DFT results

Crystal & Theory & Mean atomic volume [Å^3/atom] \\
\hline
rocksalt CsBr & DFT-PBE & 50.5 \\